First-principles data

r2SCAN predicts that Hf₁₈Ti₁₉Si₁₇ [R3m] has a net spin moment of 0.0 μ_B/atom.
r2SCAN predicts that Mo₂SiB₂ [I4̄m2] has a V/N of 11 Å3/atom.
r2SCAN predicts that FePt₂ [Immm] has a formation energy of -0.3 eV/atom.
r2SCAN+rVV10 gives CsRh₄₈Te₈ [P2/m] a B0 of 50 GPa.
r2SCAN gives the (30-34) surface of Ca6NiCu5As6 [P-62m] an adsorption energy of intact CH₄ (r²SCAN) of -0.20 eV.
r2SCANh gives La8Ta6SiTeO32 [P1] a calculated band gap of 4.7 eV.
HSE06 gives strontium monoxide [P6₃/mmc] a calculated band gap of 4.0 eV. Measurements on SrO (Fm-3m) find a band gap of 6.0 eV.
r2SCAN predicts that calcium monoaluminate [Pnma] has a formation energy of -3.3 eV/atom. In experiments on CaAl2O4 (P21/c), the formation enthalpy is -2326.3 kJ/mol (298.15 K).
r2SCAN+rVV10, against HSE06's band edges gives H at an interstitial site in MgZn₃Te₄ [P4̄3m] a donor ionization energy ΔED from the conduction band edge of 1.30 eV, an acceptor ionization energy of 1.08 eV, a depth of the defect's deepest level from the nearer band edge of 1.08 eV and a formation energy of H_i⁺ at the VBM of 1.05 eV.
r2SCAN gives SrB2O3F2 [P21/c] a V/N of 10 Å3/atom.
r2SCAN gives the (011) face of La₂MnNbO₆ [P2₁/c] a specific surface energy of 0.9 J m-2.
r2SCAN+rVV10 predicts that NiPt₂ [P3̄m1] has a B0 of 246 GPa.
r2SCAN+rVV10 gives the (100) face of NaNbS₆ [Cc] a specific surface energy of 0.2 J m-2.
DD-RSH-CAM with spin-orbit coupling predicts that Li₂Ca₂MgSn₂Te₆ [R3̄m] has a calculated band gap of 1.3 eV.
HSE06 gives CuPtO₂ [Pmna] a calculated Eg (direct) of 2.85 eV.
DD-r2SCANH gives Er2Sn2O7 [Fd-3m] (remark: 4f levels left out) an energy by which the lowest direct gap exceeds the band gap with the DD-r2SCANH functional of 0.00 eV.
r2SCAN gives the (101) face of LiAg₄F₅ [I4] (remark: may be polar) a specific surface energy of 0.5 J m-2.
BEEF-vdW gives Er₆Pd₂Si [P6̄2m] a mass density of 9.33 g/cc and a density of states at the Fermi level of 0.84 per eV per atom.
HSE06 with spin-orbit coupling gives KNa₃Li₂Sb₂ [R3̄m] a calculated band gap of 1.6 eV.
DD-RSH-CAM with spin-orbit coupling gives MgHfS₂ [P6₃/mmc] a calculated DD-RSH-CAM minimum direct gap minus fundamental gap of 0.76 eV.
PBEsol predicts that Pt₄Si₇ [Fd3̄m] has a B0 of 161 GPa.
r2SCAN+rVV10 predicts that In₂ThSe₃ [C2/m] has a mass density of 6.31 g/cc, a decomposition energy (negative if stable) of 111 meV per atom and an E_coh per atom of 4.42 eV/atom.
r2SCAN+rVV10 predicts that ZnNiP2S6 [P2/m] has a modulus of elasticity in shear of 23 GPa and an E-modulus of 58 GPa.
DD-RSH-CAM with spin-orbit coupling predicts that cubic strontium difluoride [Fm3̄m] has a calculated band gap of 13.0 eV.